Task: estimate the Stillinger-Weber (force field) result for tetragonal ordered HgS0.8Te0.2 (I-4, no. 82).
Answer: modulus of rigidity (Hill average) 21.58 GPa, polycrystalline Young's modulus (Hill) 58.03 GPa, elastic stiffness c11 87.41 GPa, elastic stiffness c12 47.77 GPa, elastic stiffness c13 51.51 GPa and elastic stiffness c33 83.82 GPa

Task: estimate the r2SCAN+D3(BJ) result for trigonal S3 Se1 Ti1 V1 (P3m1, no. 156).
Answer: average volume per atom 18.9 Å³/atom

Task: estimate the HSE result for MgPt2Ga (I4/mmm).
Answer: average volume per atom 14.9 Å³/atom

Q: What does r²SCAN give for orthorhombic Au2 Ba1 Se4 Si1 (I222, no. 23)?
A: The unit-cell parameter a is 6.610 Å, the b is 8.091 Å, the lattice constant c is 8.331 Å, the ρ is 6.524 g/cm³ and the average nearest-neighbour interatomic distance is 2.475 Å.

Q: What does PET-OMat-S (machine-learned potential) give for stannite Cu2CdSiTe4 (I-42m)?
A: The enthalpy of formation is -0.18 eV/atom.

Task: estimate the r²SCAN result for rhombohedral Co1 Ge2 Si2 Zr1 (R3m, no. 160) (in the TiCoGe2Si2 lattice).
Answer: electrical resistivity at 300 K 17.4 μΩ·cm

Task: estimate the LAK result for monoclinic ordered Sc0.5In0.5N (C2/m, no. 12) (remark: doubtful: it includes the strain energy of another functional's geometry).
Answer: enthalpy of formation -0.99 eV/atom

Task: estimate the r²SCAN result for V4Mo (R-3m) (at 16 GPa).
Answer: density of states N(E) averaged over approximately E_F ± 0.2 eV 1.238 states/eV per atom

Q: What does GGA-PBEsol give for trigonal ordered Mg0.25Cd0.75S (P3m1, no. 156) (uniaxially strained by +1.5% along [0001])?
A: The strain energy is 1.083 meV atom⁻¹ and the tension-positive uniaxial stress is 0.977 GPa.

Q: What does GGA-PBEsol give for NiAs-type IrSn (under an applied pressure of 1.5 GPa)?
A: The density of states N(E) averaged over approximately E_F ± 0.2 eV is 0.384 states/eV per atom and the mean magnitude of the group velocity on the Fermi surface is 7.918 10⁵ m/s.

Q: What does PBEsol+DMFT give for monoclinic Al1 Ca1 Ni3 Zn1 (P2/m, no. 10) (uniaxially strained by -1.5% along [100])?
A: The calculated bandgap is 0.00 eV.

Q: What does r²SCAN give for K2LiAlH6 (Fm-3m) (+0.8% biaxial strain in the (001) plane)?
A: The frequency of the lowest Γ-point optical mode (negative values denote imaginary frequencies) is 151.3 1/cm, the direction-averaged optical dielectric constant is 3.255, the directionally averaged long-wavelength refractive index is 1.804 and the signed birefringence (n_ε − n_ω) is -0.007.